InBi (indium monobismuthide) [P4/nmm], P_Bi center, 25% P / MS-PBEl / density of states N(E) averaged over approximately EF ± 0.4 eV 0.365 states/eV per atom
corundum-type dititanium trioxide, F_O center, 4.17% F / HSE06 / density of states N(E) averaged over approximately EF ± 0.4 eV 0.246 states/eV per atom
InGa₃AsSb₃ [Cm] / r²SCAN / calculated electronic band gap 0.00 eV
HfTaSnSe₆ [P3m1], Nb_Ta center, 1 in 4 / rev-vdW-DF2 / substitution energy -0.19 eV
B-niobia, Lu_Nb center, 1 in 8 / r²SCAN / substitution energy 3.16 eV
LiAgGa₂S₄ [I-4], neutral V_Ga center (site 2 of 2), 32-atom cell / TASK / total spin magnetic moment of the cell 3 Bohr magnetons / maximum local spin moment 0.284 Bohr magnetons
Sc₃Ta₂NbC₆, slab model of the (010) surface, about 14 Å thick ({11-20} on the underlying hexagonal axes), with Zr for the outermost Sc / HISS / density of states N(E) averaged over approximately EF ± 0.2 eV 0.163 states/eV per atom
Co2PdNi3 [C2/m] / r²SCAN / a-axis lattice constant 4.358 Å / lattice parameter b 7.657 Å / unit cell dimension c 4.328 Å / ρ_calc 9.698 g/cm³ / ⟨dNN⟩ 2.470 Å / conventional unit-cell parameter β 108.3 °